Calculated properties

When TcReTe4 (space group P-1, No. 2) is calculated with r²SCAN+rVV10, the calculated difference between the minimum direct gap and the fundamental band gap of the freestanding monolayer is 0.16 eV, the ionisation energy of a free-standing layer is 4.92 eV, the vacuum-level shift from one side of a freestanding layer to the other is 0.00 eV, the calculated bulk-to-monolayer band-gap widening is 0.60 eV and the areal magnetization of an isolated monolayer is 0 μB per nm². When PbBaF4 (space group P4/nmm, No. 129) is calculated with r²SCAN+rVV10, the calculated difference between the minimum direct gap and the fundamental band gap of the freestanding monolayer is 0.42 eV, the ionisation energy of a free-standing layer is 5.92 eV, the vacuum-level shift from one side of a freestanding layer to the other is 0.00 eV, the calculated bulk-to-monolayer band-gap widening is 0.62 eV and the areal magnetization of an isolated monolayer is 0 μB per nm². When ZrH2Si2O5 (space group C2) is calculated with r²SCAN+D4, the calculated difference between the minimum direct gap and the fundamental band gap of the freestanding monolayer is 0.00 eV, the ionisation energy of a free-standing layer is 8.04 eV, the vacuum-level shift from one side of a freestanding layer to the other is 0.00 eV, the calculated bulk-to-monolayer band-gap widening is 0.43 eV and the areal magnetization of an isolated monolayer is 0 μB per nm². We ran optB86b-vdW on LiOH·H2O (space group Pmn21, No. 31) and found that its calculated difference between the minimum direct gap and the fundamental band gap of the freestanding monolayer is 0.00 eV, its ionisation energy of a free-standing layer is 7.47 eV, its vacuum-level shift from one side of a freestanding layer to the other is 0.00 eV, its calculated bulk-to-monolayer band-gap widening is -0.09 eV and its areal magnetization of an isolated monolayer is 0 μB per nm². When PtYCl7 (space group R3, No. 146) is calculated with r²SCAN+rVV10, the calculated difference between the minimum direct gap and the fundamental band gap of the freestanding monolayer is 0.00 eV, the ionisation energy of a free-standing layer is 7.87 eV, the vacuum-level shift from one side of a freestanding layer to the other is 1.17 eV, the calculated bulk-to-monolayer band-gap widening is -0.02 eV and the areal magnetization of an isolated monolayer is 0 μB per nm². We ran rev-vdW-DF2 on Ca2TeI2 (space group R-3m, No. 166) and found that its calculated difference between the minimum direct gap and the fundamental band gap of the freestanding monolayer is 0.72 eV, its ionisation energy of a free-standing layer is 6.15 eV, its vacuum-level shift from one side of a freestanding layer to the other is 0.00 eV, its calculated bulk-to-monolayer band-gap widening is 0.04 eV and its areal magnetization of an isolated monolayer is 0 μB per nm². When As2SeS2 (space group Cm, No. 8) is calculated with r²SCAN+rVV10, the calculated difference between the minimum direct gap and the fundamental band gap of the freestanding monolayer is 0.08 eV, the ionisation energy of a free-standing layer is 6.00 eV, the vacuum-level shift from one side of a freestanding layer to the other is 1.07 eV, the calculated bulk-to-monolayer band-gap widening is 1.34 eV and the areal magnetization of an isolated monolayer is 0 μB per nm². We ran r²SCAN+rVV10 on MgO2H2 (space group Cmc21, No. 36) and found that its calculated difference between the minimum direct gap and the fundamental band gap of the freestanding monolayer is 0.00 eV, its ionisation energy of a free-standing layer is 5.49 eV, its vacuum-level shift from one side of a freestanding layer to the other is 0.00 eV, its calculated bulk-to-monolayer band-gap widening is -0.70 eV and its areal magnetization of an isolated monolayer is 0 μB per nm². When TlOH (space group R-3m, No. 166) is calculated with rev-vdW-DF2, the calculated difference between the minimum direct gap and the fundamental band gap of the freestanding monolayer is 0.85 eV, the ionisation energy of a free-standing layer is 4.84 eV, the vacuum-level shift from one side of a freestanding layer to the other is 0.75 eV, the calculated bulk-to-monolayer band-gap widening is 2.29 eV and the areal magnetization of an isolated monolayer is 0 μB per nm². We ran r²SCAN+rVV10 on Ca(SH)2 (space group P-3m1) (orbitals: Ca H S) and found that its calculated difference between the minimum direct gap and the fundamental band gap of the freestanding monolayer is 0.22 eV, its ionisation energy of a free-standing layer is 5.39 eV, its vacuum-level shift from one side of a freestanding layer to the other is 0.00 eV, its calculated bulk-to-monolayer band-gap widening is 0.57 eV and its areal magnetization of an isolated monolayer is 0 μB per nm². We ran r²SCAN+rVV10 on 1T-Lu2CCl2 and found that its calculated difference between the minimum direct gap and the fundamental band gap of the freestanding monolayer is 0.14 eV, its ionisation energy of a free-standing layer is 5.85 eV, its vacuum-level shift from one side of a freestanding layer to the other is 0.00 eV, its calculated bulk-to-monolayer band-gap widening is 0.08 eV and its areal magnetization of an isolated monolayer is 0 μB per nm². We ran r²SCAN+rVV10 on HBO2 (space group P21) and found that its calculated difference between the minimum direct gap and the fundamental band gap of the freestanding monolayer is 0.08 eV, its ionisation energy of a free-standing layer is 7.63 eV, its vacuum-level shift from one side of a freestanding layer to the other is 0.00 eV, its calculated bulk-to-monolayer band-gap widening is -0.02 eV and its areal magnetization of an isolated monolayer is 0 μB per nm². We ran optB86b-vdW on YOCl (space group R-3m, No. 166) and found that its calculated difference between the minimum direct gap and the fundamental band gap of the freestanding monolayer is 0.35 eV, its ionisation energy of a free-standing layer is 8.07 eV, its vacuum-level shift from one side of a freestanding layer to the other is 0.00 eV, its calculated bulk-to-monolayer band-gap widening is 0.12 eV and its areal magnetization of an isolated monolayer is 0 μB per nm². We ran r²SCAN+rVV10 on Zn2P2Se6 (space group P-1, No. 2) and found that its calculated difference between the minimum direct gap and the fundamental band gap of the freestanding monolayer is 0.01 eV, its ionisation energy of a free-standing layer is 6.12 eV, its vacuum-level shift from one side of a freestanding layer to the other is 0.00 eV, its calculated bulk-to-monolayer band-gap widening is 0.38 eV and its areal magnetization of an isolated monolayer is 0 μB per nm². When YPoCl (space group Pmmn, No. 59) is calculated with r²SCAN+rVV10, the calculated difference between the minimum direct gap and the fundamental band gap of the freestanding monolayer is 0.52 eV, the ionisation energy of a free-standing layer is 5.11 eV, the vacuum-level shift from one side of a freestanding layer to the other is 0.00 eV, the calculated bulk-to-monolayer band-gap widening is 0.09 eV and the areal magnetization of an isolated monolayer is 0 μB per nm². When Zr2HfO5Te (space group Pmmn, No. 59) is calculated with r²SCAN+rVV10, the calculated difference between the minimum direct gap and the fundamental band gap of the freestanding monolayer is 0.30 eV, the ionisation energy of a free-standing layer is 5.44 eV, the vacuum-level shift from one side of a freestanding layer to the other is 0.00 eV, the calculated bulk-to-monolayer band-gap widening is 0.15 eV and the areal magnetization of an isolated monolayer is 0 μB per nm². We ran optB86b-vdW on AcCl2F (space group P63/mmc, No. 194) and found that its calculated difference between the minimum direct gap and the fundamental band gap of the freestanding monolayer is 0.11 eV, its ionisation energy of a free-standing layer is 8.30 eV, its vacuum-level shift from one side of a freestanding layer to the other is 0.00 eV, its calculated bulk-to-monolayer band-gap widening is 0.68 eV and its areal magnetization of an isolated monolayer is 0 μB per nm². When AuOBr (space group P21/c) is calculated with r²SCAN+D4, the calculated difference between the minimum direct gap and the fundamental band gap of the freestanding monolayer is 0.00 eV, the ionisation energy of a free-standing layer is 7.07 eV, the vacuum-level shift from one side of a freestanding layer to the other is 0.00 eV, the calculated bulk-to-monolayer band-gap widening is 0.13 eV and the areal magnetization of an isolated monolayer is 0 μB per nm². We ran r²SCAN+D4 on BiTeF (space group P63mc, No. 186) and found that its calculated difference between the minimum direct gap and the fundamental band gap of the freestanding monolayer is 0.00 eV, its ionisation energy of a free-standing layer is 5.86 eV, its vacuum-level shift from one side of a freestanding layer to the other is 0.01 eV, its calculated bulk-to-monolayer band-gap widening is 0.73 eV and its areal magnetization of an isolated monolayer is 0 μB per nm². When TaHS2 (space group Cm, No. 8) is calculated with r²SCAN+D3, the calculated difference between the minimum direct gap and the fundamental band gap of the freestanding monolayer is 0.00 eV, the ionisation energy of a free-standing layer is 4.90 eV, the vacuum-level shift from one side of a freestanding layer to the other is 1.57 eV, the calculated bulk-to-monolayer band-gap widening is 0.77 eV and the areal magnetization of an isolated monolayer is 0 μB per nm². When 1T-SnSe2 is calculated with optB86b-vdW, the calculated difference between the minimum direct gap and the fundamental band gap of the freestanding monolayer is 0.35 eV, the ionisation energy of a free-standing layer is 6.11 eV, the vacuum-level shift from one side of a freestanding layer to the other is 0.00 eV, the calculated bulk-to-monolayer band-gap widening is 0.37 eV and the areal magnetization of an isolated monolayer is 0 μB per nm². When GdBrCl (space group R3m, No. 160) is calculated with r²SCAN+rVV10, the calculated difference between the minimum direct gap and the fundamental band gap of the freestanding monolayer is 0.78 eV, the ionisation energy of a free-standing layer is 4.52 eV, the vacuum-level shift from one side of a freestanding layer to the other is 0.09 eV, the calculated bulk-to-monolayer band-gap widening is 0.30 eV and the areal magnetization of an isolated monolayer is 64.1 μB per nm². We ran vdW-DF-cx on CuZnTaSe4 (space group I222) and found that its calculated difference between the minimum direct gap and the fundamental band gap of the freestanding monolayer is 0.00 eV, its ionisation energy of a free-standing layer is 5.70 eV, its vacuum-level shift from one side of a freestanding layer to the other is 0.00 eV, its calculated bulk-to-monolayer band-gap widening is 0.18 eV and its areal magnetization of an isolated monolayer is 0 μB per nm². When PbFCl-type CaHBr (orbitals: Br Ca H) is calculated with r²SCAN+rVV10, the calculated difference between the minimum direct gap and the fundamental band gap of the freestanding monolayer is 0.00 eV, the ionisation energy of a free-standing layer is 7.11 eV, the vacuum-level shift from one side of a freestanding layer to the other is 0.00 eV, the calculated bulk-to-monolayer band-gap widening is 0.24 eV and the areal magnetization of an isolated monolayer is 0 μB per nm². We ran r²SCAN+rVV10 on NbSe2Cl2 (space group C2/m, No. 12) and found that its calculated difference between the minimum direct gap and the fundamental band gap of the freestanding monolayer is 0.00 eV, its ionisation energy of a free-standing layer is 5.53 eV, its vacuum-level shift from one side of a freestanding layer to the other is 0.00 eV, its calculated bulk-to-monolayer band-gap widening is 0.54 eV and its areal magnetization of an isolated monolayer is 0 μB per nm². We ran r²SCAN+rVV10 on Y2CI2 (space group R-3m, No. 166) and found that its calculated difference between the minimum direct gap and the fundamental band gap of the freestanding monolayer is 0.34 eV, its ionisation energy of a free-standing layer is 5.36 eV, its vacuum-level shift from one side of a freestanding layer to the other is 0.00 eV, its calculated bulk-to-monolayer band-gap widening is 0.05 eV and its areal magnetization of an isolated monolayer is 0 μB per nm². We ran r²SCAN+rVV10 on FeOCl (space group Pmmn, No. 59) and found that its calculated difference between the minimum direct gap and the fundamental band gap of the freestanding monolayer is 0.10 eV, its ionisation energy of a free-standing layer is 7.28 eV, its vacuum-level shift from one side of a freestanding layer to the other is 0.00 eV, its calculated bulk-to-monolayer band-gap widening is 0.02 eV and its areal magnetization of an isolated monolayer is 0 μB per nm². We ran r²SCAN+rVV10 on Y2Ca2Te5 (space group R-3m, No. 166) and found that its calculated difference between the minimum direct gap and the fundamental band gap of the freestanding monolayer is 0.61 eV, its ionisation energy of a free-standing layer is 6.44 eV, its vacuum-level shift from one side of a freestanding layer to the other is 0.00 eV, its calculated bulk-to-monolayer band-gap widening is 0.28 eV and its areal magnetization of an isolated monolayer is 0 μB per nm². When Al2O2ClF (space group P21/m, No. 11) is calculated with vdW-DF-cx, the calculated difference between the minimum direct gap and the fundamental band gap of the freestanding monolayer is 0.00 eV, the ionisation energy of a free-standing layer is 8.10 eV, the vacuum-level shift from one side of a freestanding layer to the other is 0.00 eV, the calculated bulk-to-monolayer band-gap widening is 0.06 eV and the areal magnetization of an isolated monolayer is 0 μB per nm². When alpha-GeTe (space group R3m) is calculated with r²SCAN+D4, the calculated difference between the minimum direct gap and the fundamental band gap of the freestanding monolayer is 0.36 eV, the ionisation energy of a free-standing layer is 5.51 eV, the vacuum-level shift from one side of a freestanding layer to the other is 0.09 eV, the calculated bulk-to-monolayer band-gap widening is 1.52 eV and the areal magnetization of an isolated monolayer is 0 μB per nm². When VNBr2 (space group C2/m, No. 12) (orbitals: Br N V) is calculated with r²SCAN+rVV10, the calculated difference between the minimum direct gap and the fundamental band gap of the freestanding monolayer is 0.05 eV, the ionisation energy of a free-standing layer is 6.11 eV, the vacuum-level shift from one side of a freestanding layer to the other is 0.00 eV, the calculated bulk-to-monolayer band-gap widening is 0.04 eV and the areal magnetization of an isolated monolayer is 0 μB per nm². We ran rev-vdW-DF2 on Tl2O (space group R-3m, No. 166) and found that its calculated difference between the minimum direct gap and the fundamental band gap of the freestanding monolayer is 0.00 eV, its ionisation energy of a free-standing layer is 4.98 eV, its vacuum-level shift from one side of a freestanding layer to the other is 0.00 eV, its calculated bulk-to-monolayer band-gap widening is 0.60 eV and its areal magnetization of an isolated monolayer is 0 μB per nm².